amorphous In-Ga-Zn oxide (In:Ga:Zn = 5:1:6), O vacancy holding one H (charge 0; as H on metal; the missing O was bonded to 1 In and 3 Zn; nearest metals Zn at 1.9 Å, Zn at 2.0 Å, In at 2.2 Å, Zn at 2.2 Å and Zn at 3.1 Å) | r²SCAN (remark: not checked against measurements; a learned potential made the glass; it may ionize in a larger cell; this form is never the stable one in HSE06) | square root of the second central moment of the full EPR spectrum due to In, Ga and H hyperfine interactions: 47.0 mT | square root of the second central moment of the full EPR spectrum due to In, Ga and H hyperfine interactions without the nucleus contributing most: 36.8 mT | normalized participation ratio of the spin density (~160-atom cell): 0.123
reaction AlH2(N(CH3)3)* → AlH(N(CH3)3)* + H* on Al-terminated γ-TiAl(110) | harmonic transition-state theory on r²SCAN+rVV10//rev-vdW-DF2 (remark: the same calculation in rev-vdW-DF2 missed its lab check on barriers; the slab's lower magnetic state isn't used) | lg(k_fwd/s⁻¹) at 200 °C: 11.2 | lg(k_fwd/s⁻¹) at 300 °C: 11.5 | lg(k_fwd/s⁻¹) at 400 °C: 11.7 | base-10 logarithm of the per-site reverse rate constant in s⁻¹ at 300 °C and unit coverages: 8.9
otherwise H-covered Si(001)-2×1, reaction SiH2Cl2(g) → SiH2Cl* + Cl* (dissociative adsorption; SiH2Cl goes to the Ge atom and Cl to the Si atom) at the two atoms of one dimer (bare Si and bare Ge), 2.36 nm² cell | rev-vdW-DF2//r²SCAN+rVV10 (remark: not checked against measurements) | adsorption energy of the reactant before it reacts (negative values mean binding): -0.42 eV | E_rxn (product vs. separated reactants): -1.88 eV
polar orthorhombic (Pca21) Hf0.5Zr0.5O2, (001) film at +3% biaxial strain, one quasi-random Hf16Zr16O64 cell, single domain, axis 1 the long one and 3 along the polarization as counted from fluorite | r²SCAN (remark: not checked against measurements) | piezoelectric coefficient e33: -2.67 C/m² | piezoelectric coefficient e31: -4.81 C/m² | piezoelectric coefficient e32: -2.57 C/m² | piezoelectric coefficient e15: -0.93 C/m² | piezoelectric coefficient e24: 0.22 C/m²
pristine (0001) facet of α-phase Al2O3, C atom (bonded to H and 2 C, and to Al of the surface) of intact adsorbed thiophene, areal coverage of 0.73 per square nanometer | PBEsol ΔSCF on r²SCAN+rVV10 geometries (remark: its lab check passed, but had no case like this) | EB(C 1s) (adsorbate-free surface E_vac = 0, calibrated to one experimental line): 290.76 eV
gas-phase ion-pair formation e⁻ + SiF(OMe)2 → SiF(OMe)⁻ + OCH3⁺ (rearranged) + e⁻ | PBE0-D3(BJ)//ωB97X-D3(BJ) (remark: not checked against measurements) | 0 K thermochemical threshold energy: 10.01 eV
gas-phase reaction PH2Ph → PH2 + Ph | a collision-limit estimate on CCSD(T)//PBE0-D3(BJ) (remark: not checked against measurements; a structure keeps a stray imaginary mode) | upper-limit estimate of log10(k∞ / s⁻¹) at T = 200 °C: -19.5 | upper-limit estimate of log10(k∞ / s⁻¹) at T = 300 °C: -13.0 | upper-limit estimate of log10(k∞ / s⁻¹) at T = 400 °C: -8.4
gas-phase ion-pair formation e⁻ + ZnMe(vinyl) → ZnMe⁺ + C2H3⁻ + e⁻ | r²SCAN-D4//ωB97X-D3(BJ) (remark: not checked against measurements) | 0 K thermochemical threshold energy: 10.23 eV